Simulation summary

Calculations on Cl at the Σ5 (310)[001] symmetric tilt grain boundary in bcc W (substitutional at W site, 3.15 solute atoms/nm²) with PBEsol + Landauer transport (remark: the same calculation in r2SCAN missed its lab check on pure metals' clean boundaries; the solute changed the boundary's structure; may not be converged) yield a RA_doped − RA_clean of 0.41 fΩ m², an area-specific resistance of 1.44 fΩ m², an average electron reflection coefficient of 57.8 % and a Landauer G/A of 0.4018 ×10¹⁵ S/m².
Calculations on aluminum at a Σ7 (321)[-111] symmetrical tilt grain boundary in face-centered cubic iridium (substitutional at Ir site, 1.21 solute atoms/nm²) with PBEsol + Landauer transport (remark: the same calculation in r2SCAN missed its lab check on pure metals' clean boundaries; may not be converged) yield a RA_doped − RA_clean of 0.021 fΩ m², an area-specific resistance of 0.745 fΩ m², an average electron reflection coefficient of 60.1 % and a Landauer G/A of 0.8067 ×10¹⁵ S/m².